monoclinic ordered Pb3Cd0.5Zn0.5Se4 (P2/m, no. 10) by DFT-PBE -> orientationally averaged effective hole mass (harmonic average) 0.200 m_e
rhombohedral Sn3ZrTe8 (R-3m, no. 166) by DFT (r2SCAN) -> volume per atom 33.7 Å3/atom
orthorhombic Ti2VSi6 (Fmmm, no. 69) by SevenNet-l3i5 (machine-learned potential) -> formation energy -0.42 eV per atom
rhombohedral AlVO3 (R-3, no. 148), -1.5% biaxial strain in the (0001) plane by LAK (remark: doubtful: the average over energy may be far from the value at the Fermi level itself, and can even change the other way) -> density of states N(E) averaged over approximately EF ± 0.2 eV 0.121 states/eV per atom
Ag6InAuS4 (R-3) by PET-OMAD-S (machine-learned potential) (remark: without LO-TO splitting) -> maximum zone-center phonon frequency (no LO-TO splitting) 273 1/cm
tetragonal WHfTe8 (P422, no. 89) by DFT (r2SCAN) (remark: doubtful: it includes the strain energy of another functional's geometry) -> formation energy -0.26 eV per atom
tetragonal CuPb2TeO6 (I4/m, no. 87), +1% biaxial strain in the (001) plane by SevenNet-l3i5 (machine-learned potential) -> E_strained − E_unstrained 1.437 meV/atom, mean in-plane stress (negative in compression) 1.671 GPa
rhombohedral AlCd (R-3m, no. 166) by optB88-vdW -> volume per atom 20.8 Å3/atom